Simulation summary

Within harmonic transition-state theory on RPBE//rev-vdW-DF2, the reaction Ti(N(CH3)2)2Cl2* → Ti(CH3NCH2)(N(CH3)2)Cl2* + H* on Al-terminated Al3Ti(110) precovered with 2.9 N(CH3)2 per nm² (supercell area of 1.4 nm²) (remark: the layer rearranges into a higher form than its reference, and a lower one may exist; the program warned about an electronic state; may be too fast, as any rise to the separated fragments isn't counted; the reactant is unbound in this method, so this means little) is found to have a 200 °C forward rate constant, log10(k/s⁻¹) of -0.7, a 300 °C forward rate constant, log10(k/s⁻¹) of 1.8 and a 400 °C forward rate constant, log10(k/s⁻¹) of 3.5. the dissociation of adsorbed C₂H₅ into adsorbed CH₃CH and H on Ir(100) was studied in harmonic transition-state theory on optB88-vdW//rev-vdW-DF2 (remark: the same calculation in rev-vdW-DF2 missed its lab check on barriers), where its 200 °C forward rate constant, log10(k/s⁻¹) equals 11.5, its 300 °C forward rate constant, log10(k/s⁻¹) equals 11.7, its 400 °C forward rate constant, log10(k/s⁻¹) equals 11.8 and its 300 °C reverse rate constant per site at unit coverages, log10(k/s⁻¹) equals 7.5. the reaction Ru(tmm)(CO)3* → Ru(CO)3* + tmm* on Ru(0001) precovered with 7.5 CO per nm² (1.59 nm² cell, tmm: trimethylenemethane) was studied in harmonic transition-state theory on r2SCAN+rVV10//rev-vdW-DF2 (remark: the same calculation in rev-vdW-DF2 missed its lab check on clean surfaces' barriers; a lower path may have been missed; only an estimate, as no saddle converged; may be too fast, as any rise to the separated fragments isn't counted), where its 200 °C forward rate constant, log10(k/s⁻¹) equals 2.9, its 300 °C forward rate constant, log10(k/s⁻¹) equals 4.7, its 400 °C forward rate constant, log10(k/s⁻¹) equals 6.0 and its log10(reaction probability per collision from the gas) at 300 °C, site blocking by the layer ignored equals 0.0. dissociation of adsorbed SiHCl₃ into SiHCl₂* and Cl* on Si-terminated Mo₃Si(110) bearing 3.0 CO per nm² (supercell area of 1.35 nm²) was studied in harmonic transition-state theory on r2SCAN+rVV10//rev-vdW-DF2 (remark: the same calculation in rev-vdW-DF2 missed its lab check on clean surfaces' barriers; DFT didn't follow the whole path), where its 200 °C forward rate constant, log10(k/s⁻¹) equals 10.8, its 300 °C forward rate constant, log10(k/s⁻¹) equals 11.0, its 400 °C forward rate constant, log10(k/s⁻¹) equals 11.1 and its 300 °C reverse rate constant per site at unit coverages, log10(k/s⁻¹) equals 3.9. the reaction Al(Me-amd)(CH3)2* → Al(Me-amd)(CH3)* + CH3* on Al/Cu-terminated θ-CuAl2(101) (Me-amd: N,N'-dimethylacetamidinate) was studied in harmonic transition-state theory on rev-vdW-DF2 (remark: this method missed its lab check on barriers), where its 200 °C forward rate constant, log10(k/s⁻¹) equals 10.0, its 300 °C forward rate constant, log10(k/s⁻¹) equals 10.5, its 400 °C forward rate constant, log10(k/s⁻¹) equals 10.8, its 300 °C reverse rate constant per site at unit coverages, log10(k/s⁻¹) equals 7.8 and its log10 of the reaction probability per gas-surface collision at 300 °C equals 0.0. the surface reaction Pt(CH₃)₂(CO)₂(ads) + O(ads) → Pt(CH₂)(CH₃)(CO)₂(ads) + OH(ads) on Pt(111) was studied in harmonic transition-state theory on r2SCAN+rVV10//rev-vdW-DF2 (remark: the same calculation in rev-vdW-DF2 missed its lab check on barriers), where its log10(kf/s⁻¹) at 200 °C, per site at unit coverages equals -1.4, its log10(kf/s⁻¹) at 300 °C, per site at unit coverages equals 1.1 and its log10(kf/s⁻¹) at 400 °C, per site at unit coverages equals 2.8. Within harmonic transition-state theory on optB88-vdW//rev-vdW-DF2, Ni(CH₂CHCH₂)₂* → Ni(CH₂CHCH₂)(CH₂CHCH)* + H* on Ni-precovered, Si-terminated NiSi₂(111) (15.6 Ni/nm²) (supercell area of 1.15 nm²) (remark: the same calculation in rev-vdW-DF2 missed its lab check on clean surfaces' barriers; an adsorbed state may be short-lived; the barrier may be too low, as DFT didn't follow the whole path; may be too fast, as any rise to the separated fragments isn't counted) is found to have a 200 °C forward rate constant, log10(k/s⁻¹) of 7.9, a 300 °C forward rate constant, log10(k/s⁻¹) of 8.8 and a 400 °C forward rate constant, log10(k/s⁻¹) of 9.4. Within harmonic transition-state theory on optB88-vdW//rev-vdW-DF2, the reaction Rh(CH2CHCHCH2)(Cp)* → Rh(Cp)* + CH2CHCHCH2* on Rh(211) precovered with 1.7 (Cp) per nm² (supercell area of 1.78 nm²) (remark: the same calculation in rev-vdW-DF2 missed its lab check on clean surfaces' barriers; the layer rearranges into a higher form than its reference, and a lower one may exist; the search may have missed a lower arrangement of the layer; may be too fast, as any rise to the separated fragments isn't counted) is found to have a 200 °C forward rate constant, log10(k/s⁻¹) of 8.9, a 300 °C forward rate constant, log10(k/s⁻¹) of 9.6, a 400 °C forward rate constant, log10(k/s⁻¹) of 10.1 and a log10(reaction probability per collision from the gas) at 300 °C, site blocking by the layer ignored of 0.0. Within harmonic transition-state theory on optB88-vdW//rev-vdW-DF2, adsorbed CH₃CCH₃ → adsorbed CH₃CCH₂ + adsorbed H on η2-CuAl(001) with Al/Cu termination, lattice axes labelled so that b < c < a (remark: the same calculation in rev-vdW-DF2 missed its lab check on barriers) is found to have a 200 °C forward rate constant, log10(k/s⁻¹) of 3.9, a 300 °C forward rate constant, log10(k/s⁻¹) of 5.7, a 400 °C forward rate constant, log10(k/s⁻¹) of 6.9 and a 300 °C reverse rate constant per site at unit coverages, log10(k/s⁻¹) of 5.5. the reaction MoH2Cp2* → MoHCp2* + H* on Mo(110) precovered with 6.8 O per nm² (supercell area of 1.75 nm²) was studied in harmonic transition-state theory on optB88-vdW//rev-vdW-DF2 (remark: the same calculation in rev-vdW-DF2 missed its lab check on clean surfaces' barriers; an adsorbate's ring lies on the surface, and has nearly left its metal; may be too fast, as any rise to the separated fragments isn't counted), where its 200 °C forward rate constant, log10(k/s⁻¹) equals 11.9, its 300 °C forward rate constant, log10(k/s⁻¹) equals 12.1 and its 400 °C forward rate constant, log10(k/s⁻¹) equals 12.3. the reaction NiCp(NO)* → Ni(NO)* + (Cp)* on Ni-terminated δ-Ni2Si(100) (axes b < a < c) was studied in harmonic transition-state theory on rev-vdW-DF2 (remark: this method missed its lab check on barriers; an adsorbate's ring lies on the surface, and has nearly left its metal), where its 200 °C forward rate constant, log10(k/s⁻¹) equals 1.6, its 300 °C forward rate constant, log10(k/s⁻¹) equals 3.7 and its 400 °C forward rate constant, log10(k/s⁻¹) equals 5.1. the reaction NiCp(NO)* → Ni(cyclo[CCHCHCHCH])(NO)* + H* on Al-terminated NiAl(100) was studied in harmonic transition-state theory on optB88-vdW//rev-vdW-DF2 (remark: the same calculation in rev-vdW-DF2 missed its lab check on barriers; an adsorbate's ring lies on the surface, and has nearly left its metal; it probably has a faster way to split), where its 200 °C forward rate constant, log10(k/s⁻¹) equals 2.2, its 300 °C forward rate constant, log10(k/s⁻¹) equals 4.2, its 400 °C forward rate constant, log10(k/s⁻¹) equals 5.6 and its 300 °C reverse rate constant per site at unit coverages, log10(k/s⁻¹) equals 0.1. Within harmonic transition-state theory on rev-vdW-DF2, the reaction Ti(N(CH3)2)3(Cp)* → Ti(N(CH3)2)3* + (Cp)* on Si-terminated C54-TiSi2(111) precovered with 8.8 Si per nm² (supercell area of 1.82 nm²) (remark: this method missed its lab check on clean surfaces' barriers; the search may have missed a lower arrangement of the layer; may be too fast, as any rise to the separated fragments isn't counted) is found to have a 200 °C forward rate constant, log10(k/s⁻¹) of 0.7, a 300 °C forward rate constant, log10(k/s⁻¹) of 3.1, a 400 °C forward rate constant, log10(k/s⁻¹) of 4.8 and a log10 of the reaction probability per gas-surface collision at 300 °C of -5.4. Within harmonic transition-state theory on r2SCAN+rVV10//rev-vdW-DF2, the reaction Si(CH3)3(N(C(CH3)(NCH(CH3)2))(CH(CH3)2))* → Si(CH3)2(N(C(CH3)(NCH(CH3)2))(CH(CH3)2))* + CH3* on Co(0001) (remark: the same calculation in rev-vdW-DF2 missed its lab check on barriers; its magnetic state may differ from rev-vdW-DF2's) is found to have a 200 °C forward rate constant, log10(k/s⁻¹) of -2.4, a 300 °C forward rate constant, log10(k/s⁻¹) of -0.4, a 400 °C forward rate constant, log10(k/s⁻¹) of 1.0, a 300 °C reverse rate constant per site at unit coverages, log10(k/s⁻¹) of -8.2 and a log10 of the reaction probability per gas-surface collision at 300 °C of -8.5. Within harmonic transition-state theory on r2SCAN+rVV10//rev-vdW-DF2, Al(CH₃CH(CH₂)CH₃)3Cl* → Al(CH₃CH(CH₂)CH₃)3* + Cl* on the Al/Ru-terminated RuAl(110) surface (remark: the same calculation in rev-vdW-DF2 missed its lab check on barriers; the barrier may be too low, as DFT didn't follow the whole path; the slab's lower magnetic state isn't used) is found to have a 200 °C forward rate constant, log10(k/s⁻¹) of 8.7, a 300 °C forward rate constant, log10(k/s⁻¹) of 9.5, a 400 °C forward rate constant, log10(k/s⁻¹) of 10.0 and a 300 °C reverse rate constant per site at unit coverages, log10(k/s⁻¹) of 0.1. Within harmonic transition-state theory on optB88-vdW//rev-vdW-DF2, the reaction SiH3N(CH3)2* → N(CH3)2* + SiH3* on Si-terminated CoSi2(111) precovered with 3.4 acac per nm² (1.49 nm² cell, acac: acetylacetonate) (remark: the same calculation in rev-vdW-DF2 missed its lab check on clean surfaces' barriers; the surface itself rearranges; the layer rearranges into a lower form than its reference; an adsorbed state may be short-lived; it may split as it lands; the layer has a lower arrangement that the search missed; counts from the reactant's rearranged layer; the top may be too high, as its layer is in a higher form than the reactant's; may be too fast, as any rise to the separated fragments isn't counted) is found to have a 200 °C forward rate constant, log10(k/s⁻¹) of -9.0, a 300 °C forward rate constant, log10(k/s⁻¹) of -5.9 and a 400 °C forward rate constant, log10(k/s⁻¹) of -3.6.